DFT results

[PET-OMat-S (machine-learned potential)] Cd₃Sn₂PbAs₃Sb₃ in Cm: transverse elastic wave velocity in the polycrystal = 1.534 km s⁻¹, Debye temperature from elastic constants = 159.2 K
[GGA-PBEsol] Ti2Ir3Sn2 in R3m: density of states N(E) averaged over approximately EF ± 0.2 eV = 1.074 states/eV per atom
[MS1] TaPtSSe3 in P3m1, As substituting for Se (site 3 of 3), 1 in 12: density of states N(E) averaged over approximately EF ± 0.4 eV = 0.469 states/eV per atom
[r²SCAN] Mg₄RhCu(100) in I422, 9.5 Å film: density of states N(E) averaged over approximately EF ± 0.2 eV = 0.388 states/eV per atom
[v2-sregTM] CaRuBN(100) in P4/nmm, 3.6 Å film: calculated bandgap energy = 0.00 eV
[HSE] Ti₃V₂C₅, (010) film, about 8 Å thick: WF = 4.14 eV
[GGA-PBEsol] Ni₅GeAs₂(001) in Immm, 16.8 Å film: density of states N(E) averaged over approximately EF ± 0.2 eV = 0.603 states/eV per atom
[r²SCAN] ScZr₂Fe in P4mm, neutral antisite Zr on the Fe sublattice, 32-atom cell: density of states N(E) averaged over approximately EF ± 0.4 eV = 1.076 states/eV per atom, spin polarisation in the vicinity of the Fermi level = -11.00 %, net spin magnetic moment per cell = 4.545 Bohr magnetons, maximum local spin moment = 1.900 Bohr magnetons